Computed values

When vacant O site in amorphous In–Ga–Zn oxide (In:Ga:Zn = 3:2:1) (site mean, E_F set to the CBM, μ = ½E(O2)) is calculated with DD-PBE0 (remark: a learned potential made the glass; not checked against measurements), the defect formation energy E^f[X^q] for q = +2 is 3.78 eV. When the F_O defect in a-In-Ga-O (In/Ga = 2/1) (Fermi level at the conduction band edge, reference states ½F2 and ½O2, oxygen site with original nearest neighbors Ga (1.83 Å) and In (2.03, 2.11 Å)) is calculated with HSE06 (remark: a learned potential made the glass; not checked against measurements; one site in one model), the defect formation energy E^f[X^q] for q = +1 is -0.98 eV. We ran RPBE on the homoepitaxial Rh adatom on fcc Rh(331) (non-reconstructed surface) (remark: not checked against measurements) and found that its formation energy, with the bulk as the reference state is 0.47 eV. We ran r2SCAN+rVV10//rev-vdW-DF2 on NiHCl adsorbed on Ni(111) (remark: the same calculation in rev-vdW-DF2 missed its lab check) and found that its E_f relative to Ni(s) and HCl(g) is -1.22 eV. We ran HSE06 on the N_O defect in a-In-Ga-O (In/Ga = 1/2) (E_F = E_C, relative to ½N2 and ½O2, O site bonded in the pristine host to Ga at 1.90, 1.90 and 1.97 Å and In at 2.54 Å) (remark: a learned potential made the glass; not checked against measurements, and a related check on crystals missed; a single hole may be bound too weakly; one site in one model) and found that its defect formation energy E^f[X^q] for q = 0 is 4.82 eV. We ran HSE06 on the N_O defect in amorphous InGaZnO4 with a low mass density of 4.75 g cm⁻³ (O site with initial bond lengths O–Ga 1.84 and 2.02 Å, O–In 2.25 Å, O–Zn 2.35 Å, Fermi level at the CBM, chemical potentials from ½N2 and ½O2) (remark: a learned potential made the glass; not checked against measurements, and a related check on crystals missed; a single hole may be bound too weakly; one site in one model) and found that its defect formation energy E^f[X^q] for q = 0 is 4.70 eV. When an interstitial N2 molecule in amorphous In-Ga oxide (In:Ga = 1:1) (at a site beside a void where it rests at charge 0 as an N2 molecule, with N bonded to In at 2.50 Å, and N bonded to no metal, Fermi level at the conduction band minimum, against N2 gas) is calculated with HSE06 (relaxed in HSE06) (remark: a learned potential made the glass; not checked against measurements; without dispersion; one site in one model), the defect formation energy E^f[X^q] for q = 0 is 1.56 eV. When AlH3Cl adsorbed on Mo(110) is calculated with rev-vdW-DF2 (remark: this method missed its lab check; a bond is so stretched that an adsorbate may be little more than its pieces; some starts fell apart, so it may be short-lived), the E_f [reference phases: Al(s), HCl(g), H2(g)] is -3.45 eV. We ran HSE06 on an intact O2 molecule in the interstitial space of amorphous In–Ga–Zn oxide (In/Ga/Zn = 4/2/3) (at a site beside a void where it rests at charge -1 as a superoxide ion, with O bonded to Zn at 2.10 Å, Zn at 2.17 Å, and O bonded to Zn at 2.05 Å, Zn at 2.48 Å, Fermi level at the conduction band minimum, against O2 gas) (remark: a learned potential made the glass; not checked against measurements, and a related check on crystals missed; without dispersion; one site in one model) and found that its defect formation energy E^f[X^q] for q = -2 is 0.48 eV. We ran rev-vdW-DF2 on CH2C(CH)CH2 on Ru(0001) with 12.6 preadsorbed O atoms per nm² (surface cell area 1.59 nm²) (remark: this method missed its lab check on clean surfaces) and found that its formation energy with CH4(g) and H2(g) as reference states is 4.61 eV. We ran rev-vdW-DF2 on W(CH3)Cl4 on W(110) (remark: this method missed its lab check) and found that its formation energy relative to W(s), CH4(g), HCl(g) and H2(g) is -4.93 eV. When a neutral Hf vacancy in HfB2 (P6/mmm) is calculated with RPBE on r2SCAN geometries (remark: not checked against measurements; may not be converged with the cell's size), the defect formation energy with the Hf chemical potential set to bulk Hf is 4.33 eV. When the Cl_O defect in a-In-Zn-O (In/Zn = 1/1) (at an O site originally bonded to Zn at 1.96 Å, In at 2.09 Å, In at 2.14 Å, Zn at 2.22 Å, Fermi level at the conduction band minimum, against ½Cl2 and ½O2) is calculated with DD-PBE0 (remark: a learned potential made the glass; not checked against measurements; one site in one model; includes a lasting rearrangement of the glass), the defect formation energy E^f[X^q] for q = -1 is 2.91 eV. When interstitial O in amorphous Ga-Zn oxide (Ga:Zn = 5:1) (at a site where it rests at charge 0 as a peroxide ion, with O bonded to Ga at 1.93 Å, Ga at 1.95 Å, and O bonded to Ga at 2.02 Å, Ga at 2.04 Å, Fermi level at the conduction band minimum, against ½O2) is calculated with HISS (remark: a learned potential made the glass; not checked against measurements, and a related check on crystals missed; a single hole may be bound too weakly; one site in one model; includes a lasting rearrangement of the glass), the defect formation energy E^f[X^q] for q = -1 is -1.14 eV. When Zn(hfac) adsorbed on Ir(111) (hfac: hexafluoroacetylacetonate) is calculated with RPBE//rev-vdW-DF2 (remark: the same calculation in rev-vdW-DF2 missed its lab check), the energy of formation from Zn(s), H2O(g), CH4(g), HF(g) and H2(g) is 11.01 eV. When Mo(cyclo[CCHCHCHCHCH]) adsorbed on Si-terminated tetragonal MoSi2(112) is calculated with RPBE//rev-vdW-DF2 (remark: the same calculation in rev-vdW-DF2 missed its lab check), the E_f [reference phases: Mo(s), CH4(g), H2(g)] is 6.42 eV. We ran HISS on Cl_i defect in amorphous In-Ga-Zn oxide, cation ratio In:Ga:Zn = 1:3:6 (at a site where it relaxes in charge state -1 to a chloride ion with one Cl–Ga bond of 2.49 Å and two Cl–Zn bonds of 2.53 and 2.70 Å, Fermi level at the CBM, relative to ½Cl2) (remark: a learned potential made the glass; not checked against measurements; one site in one model) and found that its defect formation energy E^f[X^q] for q = -1 is -1.46 eV. We ran optB88-vdW//rev-vdW-DF2 on COOH on Pt(111) (remark: the same calculation in rev-vdW-DF2 missed its lab check) and found that its energy of formation from H2O(g), CH4(g) and H2(g) is 1.30 eV. We ran HISS on interstitial O in amorphous In-Ga-Zn oxide (In:Ga:Zn = 1:3:2) (at a site where it rests at charge 0 as a peroxide ion, with O bonded to Ga at 1.88 Å, Zn at 2.08 Å, and O bonded to Ga at 1.84 Å, Fermi level at the conduction band minimum, against ½O2) (remark: a learned potential made the glass; not checked against measurements, and a related check on crystals missed; one site in one model) and found that its defect formation energy E^f[X^q] for q = 0 is 1.31 eV and its defect formation energy E^f[X^q] for q = -2 is -2.15 eV. When CH3C(C)NC/CoSi(100) with mixed Co/Si termination is calculated with rev-vdW-DF2 (remark: this method missed its lab check), the energy of formation from CH4(g), NH3(g) and H2(g) is 5.52 eV. We ran r2SCAN on an interstitial O2 molecule in amorphous In-Ga-Zn oxide (In:Ga:Zn = 2:1:1) (at a site beside a void where it rests at charge 0 as a triplet O2 molecule, with O bonded to In at 2.54 Å, In at 2.57 Å, and O bonded to no metal, Fermi level at the conduction band minimum, against O2 gas) (remark: a learned potential made the glass; not checked against measurements, and a related check on crystals missed; without dispersion; one site in one model; includes a lasting rearrangement of the glass) and found that its defect formation energy E^f[X^q] for q = -2 is -0.04 eV. We ran r2SCAN on an interstitial O2 molecule in a-InZnO with In:Zn = 1:5 (at a site beside a void where it rests at charge 0 as a triplet O2 molecule, with O bonded to In at 2.62 Å, and O bonded to Zn at 2.44 Å, Fermi level at the conduction band minimum, against O2 gas) (remark: a learned potential made the glass; not checked against measurements, and a related check on crystals missed; without dispersion; one site in one model) and found that its defect formation energy E^f[X^q] for q = 0 is 0.58 eV. When the N_O defect in a-In-Zn-O (In/Zn = 2/1) (O site with In nearest neighbors at 2.13, 2.17, 2.18 and 2.24 Å before doping, E_C − E_F = 0, energies referred to ½N2 and ½O2) is calculated with HISS (remark: a learned potential made the glass; not checked against measurements, and a related check on crystals missed; one site in one model), the defect formation energy E^f[X^q] for q = +1 is 5.28 eV and the defect formation energy E^f[X^q] for q = -1 is 4.17 eV. We ran HSE06 (relaxed in HSE06) on interstitial O in amorphous In-Zn oxide (In:Zn = 1:3) (at a site where it rests at charge 0 as a peroxide ion, with O bonded to Zn at 2.06 Å, Zn at 2.06 Å, In at 2.40 Å, and O bonded to Zn at 1.96 Å, Zn at 2.16 Å, Zn at 2.24 Å, Fermi level at the conduction band minimum, against ½O2) (remark: a learned potential made the glass; not checked against measurements, and a related check on crystals missed; one site in one model) and found that its defect formation energy E^f[X^q] for q = 0 is 0.75 eV. When CH2N adsorbed on Si-terminated ZrSi2(021) (axes c < a < b) is calculated with optB88-vdW//rev-vdW-DF2 (remark: the same calculation in rev-vdW-DF2 missed its lab check), the energy of formation from CH4(g), NH3(g) and H2(g) is 0.56 eV. When an intact N2 molecule in the interstitial space of amorphous In–Ga–Zn oxide (In/Ga/Zn = 2/1/2) (at a site beside a void where it rests at charge 0 as an N2 molecule, with N bonded to In at 2.48 Å, and N bonded to Zn at 2.38 Å, Fermi level at the conduction band minimum, against N2 gas) is calculated with r2SCAN (remark: a learned potential made the glass; not checked against measurements; without dispersion; one site in one model; includes a lasting rearrangement of the glass), the defect formation energy E^f[X^q] for q = 0 is 1.18 eV. We ran r2SCAN on F interstitial in amorphous In2O3 (site of a threefold-coordinated fluoride anion at charge -1, F–In distances of 2.17, 2.26 and 2.55 Å, Fermi energy at the conduction band edge, with respect to ½F2) (remark: a learned potential made the glass; not checked against measurements; one site in one model) and found that its defect formation energy E^f[X^q] for q = -1 is -2.81 eV. We ran optB88-vdW//rev-vdW-DF2 on adsorbed CNH on the Si-terminated (011) facet of PtSi (axes chosen so that b < a < c) (remark: the same calculation in rev-vdW-DF2 missed its lab check) and found that its energy of formation from CH4(g), NH3(g) and H2(g) is 2.64 eV. When Ta(HN(CH3)2)(N(CH3)2)3(NH) adsorbed on N-terminated ε-TaN(10-11) is calculated with r2SCAN+rVV10//rev-vdW-DF2 (remark: the same calculation in rev-vdW-DF2 missed its lab check), the formation energy relative to Ta(s), CH4(g), NH3(g) and H2(g) is 2.57 eV. When MoHCp adsorbed on Si-terminated Mo3Si(110) is calculated with optB88-vdW//rev-vdW-DF2 (remark: the same calculation in rev-vdW-DF2 missed its lab check), the E_f [reference phases: Mo(s), CH4(g), H2(g)] is 4.05 eV. We ran r2SCAN+rVV10//rev-vdW-DF2 on Al(Me-amd) adsorbed on Al/Ni-terminated NiAl(110) (Me-amd: N,N'-dimethylacetamidinate) (remark: the same calculation in rev-vdW-DF2 missed its lab check) and found that its formation energy relative to Al(s), CH4(g), NH3(g) and H2(g) is 2.70 eV. When SiHCl2 on Cl-covered, Si-terminated TiSi2(111) (C54 phase, Cl coverage 10.3 nm⁻²) (surface cell area 1.36 nm²) is calculated with r2SCAN+rVV10//rev-vdW-DF2 (remark: the same calculation in rev-vdW-DF2 missed its lab check on clean surfaces; the surface itself rearranges; the layer rearranges into a higher form than its reference, and a lower one may exist; an adsorbed state may be short-lived; the layer has a lower arrangement that the search missed; may include a further rebuilding of the surface), the energy of formation from HCl(g), SiH4(g) and H2(g) is -1.82 eV and the change in adsorbate binding energy from the clean surface (positive = weakened, negative = strengthened) is 0.48 eV.